Computed values

Compound & Symmetry & System & Functional & Remark & Surface energy [J/m2] \\
\hline
NaSr5Mn6O18 & Cmc21, orthorhombic & (201) surface plane & r2SCAN meta-GGA & - & 0.99 \\
Ni2CuSi & I4/mmm & (213) surface, no spin & DFT (PBEsol) & - & 2.03 \\
ordered PdGe0.5Si0.5 & P21/m, monoclinic & (111) surface plane & r2SCAN meta-GGA & - & 1.22 \\
ScNiPt6 & Fm-3m & (111) surface & r2SCAN meta-GGA & - & 1.67 \\
Hg2SnS4 & I-4, tetragonal & (110) surface plane & r2SCAN+rVV10 & perhaps lowered by a distortion & 0.47 \\
MgInAs & P21/m, monoclinic & (012) surface plane & r2SCAN meta-GGA & - & 0.38 \\
Ni4Ga2Ge5 & R-3m, rhombohedral & (01-15) surface plane, no spin & r2SCAN meta-GGA & - & 0.90 \\
ordered In0.5Al0.5Se & I4/mcm, tetragonal & (100) surface plane & r2SCAN+rVV10 & - & 0.29 \\
Ti3Mo2Tc2 & I4/mmm, tetragonal & (107) surface plane & r2SCAN meta-GGA & - & 2.60 \\
Mg13Cd4Al12 & I-43m, cubic & (100) surface plane & DFT (PBEsol) & - & 0.77 \\
LiCo2Ni6Ga9As2 & P2/m & (100) surface, no spin & DFT (PBEsol) & - & 1.29 \\
VW4 & I4/mmm & (001) surface & r2SCAN meta-GGA & - & 4.11 \\